DFT results

CF3CHO(ads) → CF3CO(ads) + H(ads) on the Ir(100) surface | optB88-vdW//rev-vdW-DF2 (remark: the same calculation in rev-vdW-DF2 missed its lab check; no saddle was found on the path) | barrier along the proposed path, relative to the adsorbed reactant: 0.01 eV | barrier along the proposed path, relative to the gas-phase reactant: -1.36 eV
reaction Al(CH3)(Cp)* → Al(CH3)* + (Cp)* on Al-terminated D023-ZrAl3(110) | optB88-vdW//rev-vdW-DF2 (remark: the same calculation in rev-vdW-DF2 missed its lab check; no saddle, as the path falls straight to the products; the top lies below the separated reactants or products) | barrier along the proposed path, relative to the adsorbed reactant: -0.06 eV
decomposition of CoH(PF3)4* to Co(PF3)4* + H* on Co/Si-terminated CoSi(100) preloaded with 10.2 H/nm², cell cross-section 1.56 nm^2 | RPBE//rev-vdW-DF2 (remark: the barrier may be too high, as the path starts above the reactants' lowest state; no saddle, and the path may rise further; the reactant is unbound in this method, so this means little) | barrier along the proposed path, relative to the adsorbed reactant: 1.20 eV
elementary step Ta(CH3)3Cl2* → Ta(CH3)3Cl* + Cl* on the Si-terminated (10-12) surface of TaSi2 at a preadsorbed Si coverage of 11.8 nm⁻², cell cross-section 1.53 nm^2 | RPBE//rev-vdW-DF2 (remark: no saddle, as the path falls straight to the products; the reactant is unbound in this method, so this means little; the top lies below the separated reactants or products) | barrier along the proposed path, relative to the adsorbed reactant: -0.16 eV
reaction NiCpN* → NiN* + (Cp)* on Al-terminated NiAl(100) | rev-vdW-DF2 (remark: this method missed its lab check; no saddle, and the path may rise further) | barrier along the proposed path, relative to the adsorbed reactant: 0.30 eV
O2* dissociation to 2 O* on Ru(0001) + 1.3 hfac/nm², 1.59 nm² cell, hfac: hexafluoroacetylacetonate | optB88-vdW//rev-vdW-DF2 (remark: the same calculation in rev-vdW-DF2 missed its lab check on clean surfaces' barriers; an adsorbed state may be short-lived; it may split as it lands; no saddle was found on the path) | barrier along the proposed path, relative to the adsorbed reactant: 0.00 eV
*MoOF4 → *MoF4 + *O on NH*-precovered Mo(110), 10.7 NH* nm⁻², cell cross-section 1.12 nm^2 | rev-vdW-DF2 (remark: this method missed its lab check on clean surfaces' barriers; the barrier may be too high, as the path starts above the reactants' lowest state; the layer rearranges into a higher form than its reference, and a lower one may exist; no saddle, and the path may rise further) | barrier along the proposed path, relative to the adsorbed reactant: 1.00 eV | barrier along the proposed path, relative to the gas-phase reactant: -1.54 eV